DFT results

crystal, symmetry, case, theory, calculated band gap [eV], expt.
triclinic CaB₂SiS₆, "P1, #1", -, evGW0@r²SCAN, 4.47, -
monoclinic AlInLi₂Se₃S, "Cm, #8", -, HSE06, 2.57, -
tetragonal Pd₂Mo, "I4/mmm, #139", keeping the TaPd₂ lattice, HSEsol, 0.00, -
monoclinic PdBi₂, "C2/m, #12", -, HSEsol, 0.00, "PdBi2 (β, I4/mmm): band gap = 0 eV (a metal, no gap)"